Calculations on the step Ni(CH3CH(CH3)NC(CH2)NCH(CH3)CH3)* → Ni* + CH3CH(CH3)NC(CH2)NCH(CH3)CH3* on the (111) face of NiSi, Ni/Si-terminated with RPBE//rev-vdW-DF2 (remark: this method puts whole depositions too far uphill) yield a ΔE of reaction with adsorbates at infinite separation of 0.10 eV.
With r²SCAN+rVV10//rev-vdW-DF2, we obtain for the reaction Mo((CH3)3CN)(NH3)* → Mo((CH3)3CN)(NH2)* + H* on Mo/N-terminated β-Mo2N(001) (remark: this method puts whole depositions too far uphill; the program warned about an electronic state) a ΔE of reaction with adsorbates at infinite separation of -1.50 eV.
Calculations on the elementary step C2H5* + * → CH3CH* + H* on Ru(10-15) with r²SCAN+rVV10//rev-vdW-DF2 (remark: not checked against measurements) yield a ΔE of reaction with adsorbates at infinite separation of -0.24 eV.
With RPBE//rev-vdW-DF2, we obtain for the reaction W(CH3)Cl5* + H* → WCl5* + CH4* on W(110) (remark: this method puts whole depositions too far uphill) a ΔE of reaction with adsorbates at infinite separation of -2.62 eV.
Calculations on the reaction Mo(CH2CHCH2)Cp(CO)2* → Mo(CH2CHCH2)Cp(CO)* + CO* on Mo(321) with r²SCAN+rVV10//rev-vdW-DF2 (remark: this method puts whole depositions too far uphill) yield a ΔE of reaction with adsorbates at infinite separation of -0.90 eV.
Calculations on SiHCl3_ads → SiHCl2_ads + Cl_ads on silicon-terminated CoSi2(111) with rev-vdW-DF2 (remark: not checked against measurements) yield a ΔE of reaction with adsorbates at infinite separation of -0.77 eV.
Calculations on the elementary step BHCl* + * → BH* + Cl* on Co(0001) with optB88-vdW//rev-vdW-DF2 (remark: not checked against measurements) yield a ΔE of reaction with adsorbates at infinite separation of -0.32 eV.
With RPBE//rev-vdW-DF2, we obtain for the reaction Ta(CH3O)* → Ta* + CH3O* on N-terminated ε-TaN(10-11) (remark: this method puts whole depositions too far uphill) a ΔE of reaction with adsorbates at infinite separation of 0.98 eV.
Calculations on the reaction Ru(cyclo[CH2CHCHCHCHCH])(CO)3* → Ru(CO)3* + cyclo[CH2CHCHCHCHCH]* on Ru/Si-terminated CsCl-type RuSi(110) with RPBE//rev-vdW-DF2 (remark: this method puts whole depositions too far uphill) yield a ΔE of reaction with adsorbates at infinite separation of -0.93 eV.
Calculations on the reaction Cl* + H* → HCl(g) (recombinative desorption) at neighbouring atoms of two dimers in one row (Si-Cl and Si-H) on otherwise clean Si(001)-2×1, with one Ga atom as the first atom's partner in its dimer (2.36 nm² cell) with rev-vdW-DF2//r²SCAN+rVV10 (remark: not checked against measurements) yield a reaction energy including product desorption of 2.61 eV, a reaction energy ΔE before by-product desorption, products adsorbed of 2.19 eV and an E_des of the gaseous product of 0.42 eV.
Calculations on the reaction SiFCH3* → SiCH3* + F* on Si-terminated PtSi(011) (axes b < a < c) with optB88-vdW//rev-vdW-DF2 (remark: not checked against measurements) yield a ΔE of reaction with adsorbates at infinite separation of -0.44 eV.
With rev-vdW-DF2, we obtain for the reaction Ni(Cp)* → Ni(cyclo[CCHCHCHCH])* + H* on Ni(111) (remark: this method puts whole depositions too far uphill) a ΔE of reaction with adsorbates at infinite separation of 0.02 eV.
Calculations on CH3C* -> CH2C* + H* on IrSi(011) with Si termination, in the b < a < c setting with r²SCAN+rVV10//rev-vdW-DF2 (remark: not checked against measurements) yield a ΔE of reaction with adsorbates at infinite separation of -0.14 eV.
Calculations on the fragmentation of adsorbed SiI2OCH3 into CH3O and SiI2 adspecies on Si-terminated TaSi2(10-12) with r²SCAN+rVV10//rev-vdW-DF2 (remark: not checked against measurements) yield a ΔE of reaction with adsorbates at infinite separation of -0.02 eV.
Calculations on the reaction Ni(iPr-amd)* → Ni(CH3CH(CH3)NC(CH2)NCH(CH3)CH3)* + H* on Si-terminated NiSi2(111) (iPr-amd: N,N'-diisopropylacetamidinate) with RPBE//rev-vdW-DF2 (remark: this method puts whole depositions too far uphill) yield a ΔE of reaction with adsorbates at infinite separation of 0.97 eV.
Calculations on the dissociation step *CCHCHCHCCHC → *CHCCHCHCHC + *C on the (111) facet of Ir with r²SCAN+rVV10//rev-vdW-DF2 (remark: not checked against measurements) yield a ΔE of reaction with adsorbates at infinite separation of 0.08 eV.
Calculations on the reaction Ti(N(CH3)2)2Cl* → Ti(N(CH3)2)Cl* + N(CH3)2* on Al-terminated Al3Ti(110) with RPBE//rev-vdW-DF2 (remark: this method puts whole depositions too far uphill; the program warned about an electronic state) yield a ΔE of reaction with adsorbates at infinite separation of -0.05 eV.
With optB88-vdW//rev-vdW-DF2, we obtain for the formation of Rh(PF3)2* and CH3CH(CH2)CH3* from Rh(CH3CH(CH2)CH3)(PF3)2* on RhAl(110) terminated by both Al and Rh atoms (remark: this method puts whole depositions too far uphill) a ΔE of reaction with adsorbates at infinite separation of -0.42 eV.
Calculations on the reaction [C6H4N3]* + HfCl4 → Cl* + [C6H4N3]HfCl3 at a full inhibitor layer of benzotriazole (bound by benzotriazole + OH* → C6H4N3* + H2O; 2.1 per nm²) on amorphous SiO2 with 4.1 OH per 100 Å² of surface (1.45 nm² supercell) with HSE06-D3(BJ)//r²SCAN+rVV10 (remark: not checked against measurements; one patch of a glass that a learned potential made; the slab has a lower form) yield a reaction energy before product desorption, relative to the separated reactants of -0.29 eV and a reaction energy from the separated reactants to the separated products of 0.65 eV.
Calculations on the reaction HfCp(NMe2)3 → C11H22HfN3* + H* (by C-H scission; HfCp(NMe2)3 = (cyclopentadienyl)tris(dimethylamido)hafnium) at a full inhibitor layer of 1,2,4-triazole (bound by triazole → C2H2N3* + ½ H2; 5.4 per nm²) on Cu (111), bare (1.48 nm² supercell) with optB88-vdW//r²SCAN+rVV10 (remark: not checked against measurements; the inhibitors move aside, over an unknown barrier) yield a reaction energy before product desorption, relative to the separated reactants of -1.61 eV.
With rev-vdW-DF2 on r²SCAN+rVV10 geometries, we obtain for the reaction P-O + H2O → P-OH + H-O of one molecule with one P-O bond in phosphosilicate glass with one P to eight Si (modelled as Si32P4O74) (at one 1.57 Å bond picked as typical, with the attacked P bonded to 4 O, and the leaving O to 1 P and 1 Si at an angle of 132° to the bond) (remark: the same calculation in r2SCAN+rVV10 missed its lab check on reaction energies; the glass is a bond-switching model) an overall reaction energy from the free gas molecule and guest-free glass to the product (negative if downhill) of 0.07 eV.
With rev-vdW-DF2, we obtain for the dissociation of adsorbed Al(CH3CH(CH2)CH3)(CH2CHCH2) into adsorbed Al(CH2CHCH2) and adsorbed CH3CH(CH2)CH3 on Al/Co-terminated CoAl(110) (remark: this method puts whole depositions too far uphill) a ΔE of reaction with adsorbates at infinite separation of 0.17 eV.
With rev-vdW-DF2, we obtain for the surface reaction Al(C2H5)3F(a) → Al(C2H5)2F(a) + C2H5(a) over Al-terminated TiAl(110) (γ phase) (remark: this method puts whole depositions too far uphill) a ΔE of reaction with adsorbates at infinite separation of -0.31 eV.
With optB88-vdW//rev-vdW-DF2, we obtain for SiClI_ad → SiI_ad + Cl_ad on TiSi2(021) (C49 phase, Si termination, axes b > c > a) (remark: not checked against measurements) a ΔE of reaction with adsorbates at infinite separation of -0.63 eV.